Computed values

## Au5Mg4Y (P4/mmm), Zn dopant on an Au site (site 1 of 3), 1 in every 20 substituted
AM05 results
density of states within about 0.4 eV of the Fermi level: 0.389 states/eV per atom

## SeZr2 (P6_3/mmc)
r²SCAN results
density of states within about 0.4 eV of the Fermi level: 0.563 states/eV per atom

## AlSb2Y6 (P-62m), neutral Y vacancy (11-fold site), 27 atoms per supercell
HSE results
density of states within about 0.4 eV of the Fermi level: 0.885 states/eV per atom

## HfN5Ti3Zr (I4mm)
BEEF-vdW results
density of states within about 0.4 eV of the Fermi level: 0.428 states/eV per atom

## AlMg5Sc6 (Cmmm), neutral H interstitial, 36 atoms per supercell
HSE results
density of states within about 0.4 eV of the Fermi level: 0.660 states/eV per atom

## In2Ga2N3As (R3m), Pb substituting for In (4-fold site), 1 in 8
HSE results
density of states within about 0.4 eV of the Fermi level: 0.101 states/eV per atom

## YAlGe (I4/mmm), La substituting for Y, 1 in 10
r²SCAN results
density of states within about 0.4 eV of the Fermi level: 0.404 states/eV per atom

## AlCTi3 (R-3m), Se dopant on a C site, 1 in every 7 substituted
r2SCAN+D3(BJ) results
density of states within about 0.4 eV of the Fermi level: 0.766 states/eV per atom